Crystal; Space group; System; Method; Result
dicalcium cuprate; Pmmm; transition: Néel; PBE+U linear response, mean field; Néel temperature in the mean-field approximation (linear response) 445 K
ordered K0.5Li0.5MnP; P4/nmm; transition: Néel; r²SCAN linear response, mean field; Néel temperature in the mean-field approximation (linear response) 1212 K
Sr2Ni2O3F2; Fmmm; transition: Néel; r²SCAN linear response, mean field; Néel temperature in the mean-field approximation (linear response) 653 K
Ra2CoF6; I4/mmm; -; r²SCAN linear response, mean field; Néel temperature in the mean-field approximation (linear response) 191 K
RbLuMnSe3; Cmcm; -; r²SCAN linear response, mean field; Néel temperature in the mean-field approximation (linear response) 265 K
LiCd2FeTe4; Pm; -; r²SCAN linear response, mean field; Néel temperature in the mean-field approximation (linear response) 477 K
SrCrO2; P4/mmm; -; r²SCAN linear response, mean field; Néel temperature in the mean-field approximation (linear response) 886 K
K2NiF4-type Rb2NiF4; -; transition: Néel; PBE+U linear response, mean field; Néel temperature in the mean-field approximation (linear response) 173 K
rock salt cobalt(II) oxide; -; -; r²SCAN linear response, mean field; Néel temperature in the mean-field approximation (linear response) 504 K
sodium nickel fluoride; Pm-3m; -; r²SCAN linear response, mean field; Néel temperature in the mean-field approximation (linear response) 461 K
Ni3MnO4; Pm-3m; -; r²SCAN linear response, mean field; Néel temperature in the mean-field approximation (linear response) 512 K
CuFeO(AsO4); C2/c; transition: Néel; r²SCAN linear response; "Néel temperature in the mean-field approximation (linear response) 318 K; Curie-Weiss temperature from linear response -252 K; magnon bandwidth from linear-response theory 133 meV; linear-response magnon speed 21.4 km/s"
CuFeSeS; Cmm2; transition: Néel; r²SCAN linear response; "Néel temperature in the mean-field approximation (linear response) 1852 K; Curie-Weiss temperature from linear response -2161 K; magnon bandwidth from linear-response theory 232 meV; linear-response magnon speed 92.6 km/s"
NiRuSe4; P21/c; -; r²SCAN linear response, mean field; Néel temperature in the mean-field approximation (linear response) 239 K
chalcopyrite copper iron sulfide; -; -; r²SCAN linear response, mean field; Néel temperature in the mean-field approximation (linear response) 1131 K
TiTc2O6; C2/m; -; r²SCAN linear response, mean field; Néel temperature in the mean-field approximation (linear response) 1057 K